Calculated properties

DFT (r2SCAN) run on P63mc GaN containing 2.7×10²¹ cm⁻³ of Sn_Ga substitutional defects (6.25% of Ga sites), periodic charge-neutral doping, pristine r2SCAN lattice constants, SOC not included (remark: the same calculation in HSE06 missed its lab check) finished: calculated shift in bandgap energy from the undoped to the doped crystal (host-like band edges) = -0.251 eV
r2SCAN-D4//ωB97X-D3(BJ) run on gas-phase electron-impact dissociative ionization WHF₂ + e⁻ → H⁺ + WF₂ + 2e⁻ (remark: not checked against measurements; a ground state's spin is unsure) finished: thermochemical threshold at 0 K = 16.54 eV
LAK on r2SCAN geometries run on amorphous InGaZnO4 of low density (5.24 g/cm³), O atom (bonded to 2 In and 2 Ga; to 1 In and 2 Ga without the defect; 2.50 Å from the defect) at interstitial H (charge -1; as H on metal; nearest metals Ga at 1.6 Å, In at 2.0 Å, Ga at 2.9 Å, Ga at 3.1 Å and Ga at 3.1 Å) (remark: such values missed their lab check; a learned potential made the glass; usually not the lowest form at this charge) finished: ¹⁷O quadrupolar coupling constant C_Q = -1.91 MHz
DFT (r2SCAN) run on AlN:La (8.33 cat%), layered hexagonal structure with the layers fixed flat, lattice-matched in plane to wurtzite (0001), biaxially strained by -2%, one SQS supercell (Al₄₄La₄N₄₈) (remark: not checked against measurements) finished: total energy difference with respect to the wurtzite-phase film = 522.9 meV per formula unit
PBEsol ΔSCF on r2SCAN+rVV10 geometries run on pristine Mo(110), surface Mo atom (bonded to 10 Mo, and to O and C of the adsorbate; level with the adsorbate-free surface's top heavy atom; one of 4 alike) beside the adsorbed product of the step Ru(dmbd)(CO)3 → Ru(dmbd)(CO)2* + CO* (dmbd = 2,3-dimethylbutadiene), adsorbed at an areal density of 0.89/nm² (remark: its lab check passed, but had no case like this; the product may have lower forms) finished: E_B(Mo 3d5/2) (E_F = 0, calibrated to one experimental line) = 227.87 eV, Mo 3d5/2 BE shift from the substrate signal = -0.03 eV
ωB97M-V//r2SCAN+rVV10 run on H₂O₂/H/Si₀.₅Ge₀.₅(100)-(2×1) with 1 ML H, i.e. one H per surface dimer atom, coverage 0.82 per nm², reacted: split into 2 × OH (on Si), 1 O-O bond opened (remark: not checked against measurements; one random arrangement of the alloy; other products may be lower) finished: adsorption energy with surface reaction, referenced to the gas-phase molecule (exothermic negative) = -5.42 eV
r2SCAN+rVV10 run on Gd-doped wurtzite GaN with Gd on 8.33% of cation sites, (0001)-oriented film at +3% epitaxial strain, biaxial, one Ga₄₄Gd₄N₄₈ special quasirandom structure, uniform switching through the hexagonal layered (h-BN-type) phase (remark: not checked against measurements) finished: transition-state energy for polarization switching, relative to the initial polar state = 380.5 meV per formula unit, end-point energy difference of the switching path (final minus initial) at fixed dopant arrangement = 0.5 meV per formula unit
r2SCAN+rVV10 run on a-SiCN:H with 39 at.% H (modeled as Si₃₆N₂₂C₂₈H₅₄), reaction Si-CH3 + HBr → Si-Br + CH4 of one molecule with one Si-CH3 bond, one bond picked for low TS energy, initial length 1.87 Å, attacked Si coordination: 1 N + 3 C, leaving C coordination: 3 H + 1 Si (111°, 111°, 112° to the bond), values at the TS (remark: the glass is a bond-switching model; the highest of 2 saddles; a higher saddle may lie on the way) finished: imaginary frequency (rest of the glass fixed) = 739 cm-1, leaving-group distance d(Si–C_lg) at the attacked Si = 2.07 Å, internuclear distance r between the attacked silicon and the bromine of the attacking molecule = 3.76 Å, separation between the incoming molecule's Br and the transferred H = 1.81 Å, d(C_leaving–H_transferred) = 1.33 Å
harmonic transition-state theory on RPBE//rev-vdW-DF2 run on fragmentation of surface-bound Mo(HBr)(NH₂) into surface-bound Mo(NH₂) and HBr on the (001) face of beta-Mo₂N terminated by molybdenum and nitrogen finished: log10(k_1/s⁻¹), forward step, T = 200 °C = 7.4, log10(k_1/s⁻¹), forward step, T = 300 °C = 8.3, log10(k_1/s⁻¹), forward step, T = 400 °C = 9.0, log10 of the backward rate constant in site⁻¹ s⁻¹ at 300 °C and unit coverages = 10.9
transition-state theory on CCSD(T)//PBE0-D3(BJ) with Lindemann falloff run on the gas-phase reaction Al(CH3CH(CH3)O)(CH3)2 → Al(CH3)3 + CH3CHO (remark: the same calculation in ωB97M-V missed its lab check on main-group rates; the saddle lies below the separated products) finished: log10(k/s⁻¹) at 300 °C and 100 Pa N₂ = -2.5
r2SCAN+rVV10 run on Hf₀.₅Zr₀.₅O₂:(Ga,Ta) in the polar Pca2₁ phase, on 6.25% and 6.25% of cation sites respectively, zero stress, single Hf₁₄Zr₁₄Ga₂Ta₂O₆₄ SQS cell, homogeneous polarization switching with polar and spacer layers interchanged finished: mean anion displacement relative to the cations = 0.523 Å, effective charge of an anion over its travel = -1.96 e
r2SCAN+rVV10 on rev-vdW-DF2 geometries run on uncoated Cu₂O(111) substrate, ordered monolayer of the phosphonic acid C6H2F5O3P (R-PO(OH)2 → RPO3H* + H*, R = pentafluorophenyl, H* on a surface anion) (remark: not checked against measurements; a non-stoichiometric surface may be more stable; a small difference, which magnifies errors; at one density or more, includes a rearrangement of the surface; at one density or more, a proton has passed between the heads, so the equation gives their average form) finished: incremental reaction energy per added molecule (2.15 → 3.23 nm⁻², negative if exothermic) = -3.1 eV